the reaction Rh(PF3)* → Rh* + PF3* on Al/Rh-terminated RhAl(110) precovered with 7.9 P per nm², 1.01 nm² cell
functional: rev-vdW-DF2
remark: the layer has a lower arrangement that the search missed; the surface itself rearranges; counts from the reactant's rearranged layer; the top may be too high, as its layer is in a higher form than the reactant's; the search may have missed a lower arrangement of the layer; the barrier may be too low, as DFT didn't follow the whole path
Rh-P distance in the transition state (breaking bond): 3.32 Å
magnitude of the transition state's imaginary frequency (rigid slab): 41 cm-1
net Bader charge on the adsorbate in the transition state: -0.39 e
zero-point correction to the forward barrier: -0.03 eV